- RuSi in Pm-3m, I trapped at a vacancy of Si: PBEsol on rescaled r2SCAN geometries (remark: not checked against measurements; the small cell strains the interstitial, raising its energy) log₁₀ c$_{v}$ for 50% I trapping at 100 °C (c$_{v}$ in vacancies per host atom) -89.9, log₁₀ c$_{v}$ for 50% I trapping at 400 °C (c$_{v}$ in vacancies per host atom) -49.3, log₁₀ c$_{v}$ for 50% I trapping at 800 °C (c$_{v}$ in vacancies per host atom) -30.5